DFT results

harmonic transition-state theory on RPBE//rev-vdW-DF2 gives the reaction MoF5* → MoF4* + F* on Si-terminated tetragonal MoSi2(112) precovered with 16.9 Si per nm² (1.24 nm² cell) (remark: the layer has a lower arrangement that the search missed; the surface itself rearranges; counts from the reactant's rearranged layer; no saddle, as the path falls straight to the products; may be too fast, as any rise to the separated fragments isn't counted) a log10 of the reactive uptake coefficient per gas-surface collision at T = 300 °C of 0.0. harmonic transition-state theory on r²SCAN+rVV10//rev-vdW-DF2 predicts that the reaction NH3* → NH2* + H* on Rh(211) precovered with 5.6 Cl per nm² (1.07 nm² cell) (remark: the same calculation in rev-vdW-DF2 missed its lab check on clean surfaces' barriers; the barrier may be too high, as the path starts above the reactants' lowest state; the layer rearranges into a higher form than its reference, and a lower one may exist; any barrier to entering the layer is left out; the slab's lower magnetic state isn't used) has a log10 of the reactive uptake coefficient at 300 °C, excluding site blocking by the layer of -3.0. harmonic transition-state theory on rev-vdW-DF2 predicts that the decomposition of surface-bound RhF6 to surface-bound RhF5 and F on Si-terminated MnP-type RhSi(011) (b < a < c) bearing a H precoverage of 12.6 per nm² (simulation cell of 1.58 nm² in the surface plane) (remark: this method missed its lab check on clean surfaces' barriers; any barrier to entering the layer is left out; may be too fast, as any rise to the separated fragments isn't counted) has a log10 of the reactive uptake coefficient at 300 °C, excluding site blocking by the layer of 0.0. harmonic transition-state theory on optB88-vdW//rev-vdW-DF2 predicts that the reaction AlH3(N(CH3)3)* → AlH2(N(CH3)3)* + H* on Ir(111) precovered with 2.5 Me-amd per nm² (1.61 nm² cell, Me-amd: N,N'-dimethylacetamidinate) (remark: the same calculation in rev-vdW-DF2 missed its lab check on clean surfaces' barriers; may be too fast, as any rise to the separated fragments isn't counted) has a log10 of the reactive uptake coefficient at 300 °C, excluding site blocking by the layer of 0.0.